Computed values

r2SCAN meta-GGA run on AgTaF6 in P-31c finished: mean Bader effective charge Q_B of Ag = 0.87 e, mean Bader effective charge Q_B of Ta = 3.29 e, mean Bader effective charge Q_B of F = -0.69 e
r2SCAN meta-GGA run on In5Bi in Cmmm finished: mean Bader effective charge Q_B of In = 0.06 e, mean Bader effective charge Q_B of Bi = -0.31 e